Computed values

compound & space group & system & method & remark & result & measured \\
\hline
MgSc2GeO6 & R-3 & - & AM05 & - & harmonic mean of the directional hole effective masses 2.859 mₑ & - \\
AgNi$_7$ & P4/mmm & same cell size and shape as AgCu$_7$ & r2SCAN+rVV10 & - & net spin moment 0.6 Bohr magnetons per atom & - \\
Ti$_3$C$_2$Ge MAX phase & - & biaxial ε$_∥$ = -0.8%, (0001) plane & DFT (PBEsol) & - & phonon resistivity ρ$_{ph}$ perpendicular to c at T = 300 K 13.75 μΩ cm; phonon-limited resistivity along the c axis at 300 K 19.25 μΩ cm; λ$_{ep}$ 0.270; average distance an electron travels between collisions at 300 K 11.23 nm & unstrained Ti3C2Ge (312 MAX phase, P63/mmc): resistivity = 28 μΩ cm (300 K); unstrained Ti3C2Ge (MAX phase, P63/mmc): resistivity = 28 μΩ cm (300 K, residual resistivity ratio 5.6) \\
Hg$_3$Zn$_3$S$_4$Se$_2$ & P3m1 & - & HSEsol & - & calculated band-gap energy 1.1 eV & - \\
LaSc$_2$NC$_2$ & P$\bar{3}$m1 & - & DFT (PBEsol) & without LO-TO splitting & maximum zone-center phonon frequency (no LO-TO splitting) 493 cm⁻¹ & - \\
ZnMn$_4$S$_2$Te$_3$ & R3m & - & r2SCAN meta-GGA & - & volume per atom 27 Å3/atom & - \\
In$_3$GaP$_2$Sb$_2$ & C2 & biaxial ε$_∥$ = +2%, (100) plane & MACE-MPA-0 (machine-learned potential) & - & volume per atom 30 Å3/atom & - \\
zirconium trisulfide & P2$_1$/m & - & HSE06+D3(BJ) & - & calculated direct band gap 2.030 eV & smallest direct gap = 2.57 eV (ZrSe3 type, single crystal, E perpendicular to b, optical absorption) \\